Simulation summary

1. amorphous phase of In-Ga-Zn-O with 2:1:2 cation stoichiometry, Ga atom (bonded to 5 O at 1.90 to 1.95 Å), quenched, defect-free, sample ID 3: r²SCAN with semicore states (remark: such values missed their lab check; a learned potential made the glass) nuclear quadrupole coupling constant C_Q of ⁷¹Ga 20.9 MHz
2. the aqueous equilibrium [Cu(H2O)4]⁺ + CHN4⁻ ⇌ [Cu(CHN4)(H2O)2] + 2 H2O, ligand, in any protonation state: tetrazolate: r²SCAN-D4/SMD//B3LYP-D4 with 12 explicit outer waters (remark: the same calculation in ωB97M-V/SMD missed its lab check; the method's mean absolute error on like measurements is 1.9 log units) log₁₀ K_bind (25 °C) 6.4
3. layer of I adatoms on tetragonal MoSi2(110) with Mo/Si termination, surface cell area 1.25 nm²: optB88-vdW//rev-vdW-DF2 (remark: not checked against measurements; the surface itself rearranges) mean reaction energy per adsorbate for forming the adlayer from I2(g), at 8.0 nm⁻² -1.23 eV
4. the reaction Mo(N(CH3)2)* + H* → Mo* + HN(CH3)2* on Si-terminated Mo5Si3(110): r²SCAN+rVV10//rev-vdW-DF2 (remark: this method puts whole depositions too far uphill) reaction energy relative to isolated adsorbed species, without coadsorbate interactions 1.19 eV
5. the gas-phase reaction CoCp(CO) + Si(NH2)(OSiH3)3 → CoH(NHSi(OSiH3)3)Cp(CO), second reactant: a molecular model of an amino group on oxide; surface modeled: silicon oxynitride: PBE0-D3(BJ)//ωB97X-D3(BJ) (remark: not checked against measurements) enthalpy of reaction at 298 K 43.1 kJ mol⁻¹
6. [Sc(HO2)3(H2O)3] (solvent: water), distorted dodecahedral, singlet, ligand bound by 3 O and 2 OH, protonated at O and coordinated O ×2; ligand, in any protonation state: peroxide: ωB97M-V/SMD//B3LYP-D4 with no outer waters highest occupied orbital eigenvalue εH -9.329 eV, LUMO energy (may be a diffuse state) 0.603 eV, continuum solvation free energy ΔG_solv -228.8 kJ mol⁻¹, magnitude of the dipole moment 16.19 D
7. clean Mo(110), C atom (bonded to H and 2 C, and to 3 Mo of the surface; one of 2 alike) of intact adsorbed RuCp2, areal coverage of 0.89 per square nanometer: r²SCAN+rVV10 (remark: partly dissociated, with a bond stretched by over 18%) carbon–hydrogen bond length 1.13 Å, shortest C–C bond 1.48 Å, maximum C–C bond length 1.51 Å, distance from C to the nearest surface Mo atom 2.37 Å, longest adsorbate–surface C–Mo bond 2.59 Å, height above the topmost non-hydrogen atom of the adsorbate-free surface 1.9 Å
8. gaseous FeOCl, name: chlorooxoiron: r²SCAN-D4//ωB97X-D3(BJ) (remark: not checked against measurements; a ground state's spin is unsure) vertical ionization energy 10.70 eV, vertical electron affinity 2.41 eV, adiabatic electron affinity (AEA) 2.45 eV
9. AlMe3 adsorbed on AlN(10-10), with one OH on each top Al and one H on each top N, coverage 1.08 per nm², intact: rev-vdW-DF2//r²SCAN+rVV10 (remark: not checked against measurements; the surface is metastable, as it has a lower form) adsorption energy relative to half a TMA dimer in the gas phase -0.78 eV
10. cubic silicon carbide (SiC) in F-43m, intrinsic-type stacking fault on the (111) plane, ε⊥ = +3% (tension positive), energies as enthalpies at the resulting constant normal stress: PBEsol on r²SCAN geometries fault-induced potential step ΔV (electron potential energy), crossing towards the cation face 0.180 eV
11. monoclinic ZrO2 in P21/c, interstitial H next to interstitial H, charge -1, spin 1/2, about C1 symmetry, nucleus: Zr with 7 O at 2.05 to 2.28 Å, 5.72 Å from the atom with the most spin: HSE (remark: hardly checked against measurements for such a metal; this charge is never the stable one; much of the isotropic part may be the PAW potential's error; the isotropic part is numerically unsure by about 3 MHz; the orbital term is left out, and may be large; the isotropic part lacks core polarization) A(⁹¹Zr) principal value (smallest in magnitude) -5.09 MHz, zirconium-91 principal hyperfine coupling (intermediate in magnitude) -5.87 MHz, largest-magnitude principal value of the ⁹¹Zr hyperfine tensor -6.19 MHz
12. second transition state in the aqueous cleavage of the Si-O bond of SiF2-O in the ring SiF2O(SiH2O) (a cluster model of strained SiO2) by F⁻, 3 further explicit waters, etchant at 1 mol/L, associative path; at this point: Si-O breaks: B3LYP-D4/C-PCM interatomic distance r(Si-O) for the bond to the departing group 2.357 Å, magnitude of the imaginary frequency ν‡ 195 cm⁻¹
13. Si(OH)3-OGe(OH)3 + F⁻(aq) (Si–O cleavage, SiGe oxide cluster model), 3 extra explicit H2O, [etchant] = 1 M, associative pathway: ωB97M-V/C-PCM//B3LYP-D4 (remark: this method missed its lab check; the change with temperature is unreliable) base-10 logarithm of the per-bond Eyring rate in s⁻¹ at 80 °C and an etchant concentration of 1 mol L⁻¹ 4.7
14. monoclinic arsenic triselenide (As2Se3) in C2/m, N interstitial (N(i)): r²SCAN+rVV10 (remark: this charge state isn't settled) nitrogen Bader net charge at a total defect charge of +3 -1.22 e, nitrogen Bader net charge at a total defect charge of 0 -1.30 e, nitrogen Bader net charge at a total defect charge of -1 -1.32 e
15. bare (001) surface of the monoclinic polymorph of HfO2, ordered monolayer of the alcohol C8H18O (R-OH → RO* + H*, R = octyl, H* on a surface anion): optB88-vdW on rev-vdW-DF2 geometries (remark: this kind of calculation missed its lab check) optimal packing density in terms of energy per molecule, comparing 2.53 and 3.79 2.53 molecules/nm²
16. the reaction Ir(cyclo[CCH2CH2CHCHCH2CH2CH])(MeCp)* → Ir(MeCp)* + cyclo[CCH2CH2CHCHCH2CH2CH]* on Ir(111) precovered with 5.0 O per nm², 1.61 nm² cell: harmonic transition-state theory on optB88-vdW//rev-vdW-DF2 (remark: the same calculation in rev-vdW-DF2 missed its lab check on clean surfaces' barriers; only an estimate, as no saddle converged) log10 of the forward rate coefficient in s⁻¹ at 200 °C -8.2, log10 of the forward rate coefficient in s⁻¹ at 300 °C -4.4, log10 of the forward rate coefficient in s⁻¹ at 400 °C -1.8, common logarithm of the rate constant of the back reaction in s⁻¹ per site, at 300 °C and unit coverages -8.7
17. gaseous dichlorodimethylsilane (SiMe2Cl2), Si atom (bonded to 2 C and 2 Cl), isolated gas-phase molecule: HSE06 ΔSCF on r²SCAN+rVV10 geometries Si 2p3/2 ionization potential (IP, relative to vacuum, aligned to one experimental line) 108.11 eV, ΔEB(Si 2p3/2) relative to Si bound to 4 H in SiH4(g) 1.01 eV
18. Si dangling bond (Si_3≡Si•) with added F near the HfO2/Si(001) interface, depth 0.6 Å in the Si, upper (001) face against HfO2, interface 1: HISS (remark: one site in one model; the site was built around H, so may be tight; a lower structure may be missing; not checked against measurements) ΔE_rxn for passivation (ref. molecular F2, EF at Si midgap, neg. = exothermic) -4.79 eV, ΔE_pass (from HF, 1/2 H2 released, EF at Si midgap, negative if exothermic) -1.75 eV
19. hexagonal lanthanum oxide, Mn at the La position (MnLa), total spin moment of 3 μB in the +1 charge state and 4 μB in the 0 charge state, with a metastable structure in the 0 charge state: DD-r²SCAN (remark: one charge is never the lowest (negative U); from an extrapolated curve; such barriers missed their lab check, and real ones can be far lower) Eb,n (classical, CC diagram, q = +1 before capture) 0.89 eV
20. c-CeO2(111) (fluorite, Fm-3m, free-standing slab, 5 cation layers), 51 Å² surface cell, 1 NH3 added to each of the top and bottom faces: r²SCAN+rVV10 (remark: not checked against measurements; sensitive to the arrangement of H; the k-mesh can miss a band edge) electron affinity measured from the bulk EC to the mean of the two surface vacuum levels 3.27 eV
21. gaseous MoCp2H2, name: bis(cyclopentadienyl)dihydridomolybdenum: ωB97M-V//ωB97X-D3(BJ) Mo 4d weight in the hole orbital created by vertical ionization 80 %, C 2p weight in the hole orbital created by vertical ionization 17 %, root-mean-square radius of the orbital emptied on vertical ionisation 1.5 Å
22. first transition state in the aqueous oxidation of the Si-Sn bond of SiH2(OH)-SnH3 (a cluster model of SiGeSn) by peracetic acid, 3 further explicit waters, etchant at 1 mol/L, multistep oxidation; at this point: Si-O forms and 2 H transfers: B3LYP-D4/C-PCM interatomic distance r(Si-Sn) for the bond to the departing group 2.623 Å, magnitude of the imaginary frequency ν‡ 477 cm⁻¹, d(Si–O) of the forming bond 1.970 Å, bond angle between the attacking and departing groups 80 degrees
23. α-cristobalite SiO2(101) with 4.9 single silanols per nm², F atom (bonded to Al; accepting an H bond from O; one of 2 alike) of intact adsorbed AlF3, coverage 0.61 per nm²: PBEsol ΔSCF on r²SCAN+rVV10 geometries (remark: its lab check passed, but had no case like this) F 1s XPS binding energy referred to the vacuum level of the surface before adsorption and calibrated to a single measured peak 691.51 eV
24. gaseous (hexafluoroacetylacetonato)(vinyltrimethylsilane)copper (Cu(hfac)(vtms)), C atom (bonded to H, C, Si and Cu), isolated gas-phase molecule: PBEsol ΔSCF on r²SCAN+rVV10 geometries (remark: its lab check passed, but lacked some of these elements) C 1s ionization potential (IP, relative to vacuum, aligned to one experimental line) 290.29 eV, ΔEB(C 1s) relative to C bound to 4 H in CH4(g) -0.55 eV